| formula | symmetry | system | method | remark | result |
|---|---|---|---|---|---|
| TaWVC$_{3}$ | P3m1 | chromium substitutional on vanadium, 1 out of 4 | r²SCAN | doubtful: the cells may be in different spin or electronic states, so their differences needn't come from the stated change | lattice parameter along the a axis 3.082 Å; cell length c 7.467 Å; average bond length at the dopant site (6 nearest neighbors) 2.133 Å; change in cell volume per atom 0.642 % |
| AuSrF$_{4}$ | I4/mcm | neutral strontium-site vacancy, cell size N$_{atoms}$ = 24 | r²SCAN | - | average outward breathing displacement of the defect's nearest neighbours 0.240 Å; displacement d$_{max}$ of the most displaced host atom 0.300 Å |
| Sc$_{5}$As$_{4}$Se (0 1 0) surface | Immm | thickness t = 8.1 Å | rev-vdW-DF2 | - | DOS within ~0.2 eV of E$_{F}$ 0.275 states/eV per atom |
| AuRh$_{2}$Hf$_{2}$ | P4/mbm | - | PBEsol | doubtful | DOS within ~0.2 eV of E$_{F}$ 0.768 states/eV per atom |
| Al$_{4}$Ga$_{2}$As$_{5}$Sb | R3 | zinc substitutional on gallium (next to 4 As), 1 out of 8 | PET-MAD-S 1.6+D3(BJ) (machine-learned potential) | - | substitutional energy 0.44 eV |
| Al$_{3}$GaPSb$_{3}$ | Amm2 | - | MACE-MPA-0 (machine-learned potential) | - | bulk modulus B$_{0}$ 57 GPa |
| Sn$_{3}$Au$_{2}$LiSr$_{3}$ | R32 | - | PET-OMAD-S (machine-learned potential) | doubtful: the cell and its end members may not have kept one structure | mixing enthalpy with respect to P$\bar{6}$m2 SrLiSn and P$\bar{6}$m2 SrAuSn 6.667 meV per atom |
| NiSO$_{4}$ | Cmcm | neutral nickel-on-sulfur antisite, cell size N$_{atoms}$ = 36 | PBEsol+DMFT | not the ground state | long-time d-shell moment in the paramagnet (maximum over sites) 1.837 Bohr magnetons; largest instantaneous d-shell magnetic moment 1.889 Bohr magnetons |
| SnRh$_{3}$ | I4/mmm | - | LDA | - | DOS within ~0.4 eV of E$_{F}$ 1.107 states/eV per atom |
| Mg$_{2}$CaAsSb (11$\bar{2}$0) surface | P3m1 | thickness t = 6.7 Å | PBEsol | - | E$_{vac}$ − E$_{VBM}$ 4.50 eV |
| OsKF$_{6}$ | R$\bar{3}$ | - | r²SCAN | - | largest on-site spin moment 2.285 Bohr magnetons |
| Nb$_{8}$CN$_{4}$ | P4/mmm | phosphorus substitutional on nitrogen, P doping level: 25% | LDA | - | DOS within ~0.4 eV of E$_{F}$ 0.665 states/eV per atom |
| La$_{4}$O | Pm$\bar{3}$m | fluorine substitutional on oxygen, F doping level: 25% | WC | - | DOS within ~0.4 eV of E$_{F}$ 1.152 states/eV per atom |
| AlTiN | I$\bar{4}$m2 | - | r²SCAN | - | E$_{f}$ -0.86 eV atom⁻¹ |
| SnMn$_{2}$F$_{6}$ (11$\bar{2}$0) surface | P$\bar{3}$1m | thickness t = 11.1 Å | PBEsol | - | γ$_{surf}$ 0.28 J/m² |
| Mn2Rh3Sb | P-3m1 | (10-10) surface, 11.3 Å film | PBEsol+DMFT | - | calculated band gap 0.00 eV |